Simulation summary

Calculations on GaSiO3 [P-31m] with DFT-HSE06 yield a calculated bandgap energy of 5.4 eV.

Calculations on Ca3AuIn3Si2 [P-62m] with DFT-r2SCAN yield an unscreened plasma energy of the conduction electrons of 2.59 eV, a minimum unscreened plasma energy over polarizations of 2.54 eV, a lowest plasmon frequency of 12.45 eV, a solar absorptance αs (opaque) of 44 %, a luminous transmittance of a 10 nm thick film of 14 % and a spectral width of the hyperbolic regime of 0.00 eV.

With r2SCAN+rVV10, we obtain for InSn2Se3 [Immm] a stiffness matrix element C11 of 85.4 GPa, a stiffness matrix element C12 of 20.7 GPa, a stiffness matrix element C13 of 58.5 GPa, a stiffness matrix element C22 of 139 GPa, a stiffness matrix element C23 of 21.1 GPa and a stiffness matrix element C33 of 86.7 GPa.

With DFT-r2SCAN, we obtain for Zr5FeBi3 [P-62m] a volume dependence of the magnetic moment, ∂ln m/∂ln V of 0.84 and a bulk modulus under hydrostatic loading of 106 GPa.

With DFT-r2SCAN, we obtain for Cs3KOs2O8 [P-3m1] a separation of the two highest valence bands in the VBM spin channel of 0.00 eV.

With r2SCAN+rVV10, we obtain for FrSeH [I4/m] an average volume of francium atoms by Bader partitioning of 41.3 Å³, an average volume of hydrogen atoms by Bader partitioning of 7.0 Å³ and an average volume of selenium atoms by Bader partitioning of 39.3 Å³.

Calculations on Ta2NiAl [P4mm] with DFT-r2SCAN yield an average interband ε₂ between 800 and 2500 nm of 45.

With DFT-r2SCAN, we obtain for MnFe7 [I4/mmm] an interband ε2 at 0.5 eV of 90, an interband ε2 at 0.75 eV of 28, an interband ε2 at 1 eV of 17, an interband ε2 at 1.25 eV of 13, an interband ε2 at 1.5 eV of 13 and an interband ε2 at 2 eV of 15.

With DFT-r2SCAN, we obtain for Li3SmY2Se6 [C2/m] a me*[010] of 0.43 mₑ, an electron effective mass along [100] of 0.43 mₑ and an effective mass of electrons along the ab-plane normal of 0.54 mₑ.

Calculations on K2MoO3S [C2/m] with DFT-HSE06 yield a calculated smallest valence-to-conduction band separation at the same k-point of 4.04 eV and a calculated Eg (with SOC) of 4.03 eV.

Calculations on CuAgSb [F-43m] with DFT-r2SCAN yield a density of states at the Fermi energy of 0.33 per eV per atom.

Calculations on HfWGa [Pmmn] with DFT-r2SCAN yield a modulus of rigidity of 73.8 GPa, a Young's modulus of 195 GPa, a Poisson's coefficient ν of 0.32, a density of 13.7 g/cm³, a bulk modulus under hydrostatic loading of 182 GPa and a universal anisotropy factor AU of 5.1.

Calculations on HfTi3C2S2 [P3m1] with DFT-r2SCAN yield a Vzz at the Hf nucleus of 2.67 ×10²¹ V/m², a Hf quadrupolar asymmetry parameter ηQ of 0.00, an absolute value of eQV_zz/h at the hafnium nucleus of 217 MHz and a maximum hafnium nuclear quadrupole resonance (NQR) frequency of 46.6 MHz.

With DFT-r2SCAN, we obtain for TiVCu4In2 [P4/mmm] an In 5s orbital occupancy per atom of 1.2, a normalized first moment of the occupied In 5s projected density of states about EF of -7.07 eV, an In 5p orbital occupancy per atom of 3.0 and a normalized first moment of the occupied In 5p projected density of states about EF of -3.63 eV.

Calculations on YSc4S5 [Immm] with DFT-r2SCAN yield an Y 4d partial density of states at the Fermi level per eV per Y atom of 0.62, a Sc 3d partial density of states at the Fermi level per eV per Sc atom of 0.93 and a S 3p partial density of states at the Fermi level per eV per S atom of 0.069.

Calculations on Zr6C4P [Cmcm] with DFT-r2SCAN yield a Zr 4d partial density of states at the Fermi level per eV per Zr atom of 0.28, a C 2p partial density of states at the Fermi level per eV per C atom of 0.050 and a P 3p partial density of states at the Fermi level per eV per P atom of 0.032.